{"compound": "Li2IrSi3", "space_group": "P63/mmc", "method": "r2SCAN", "Ir quadrupolar coupling constant CQ (absolute value) [MHz]": 278, "frequency of the uppermost Ir NQR line [MHz]": 139, "EFG asymmetry parameter η at the Si site": 0.16}
{"compound": "CoIr₃ intermetallic", "space_group": "Cmmm", "method": "r2SCAN+SOC", "Co orbital magnetic moment (spin quantization axis along [−0.13 1 0]) [μ_B]": 0.067, "Co orbital magnetic moment (spin quantization axis along [1 0.07 0]) [μ_B]": 0.061}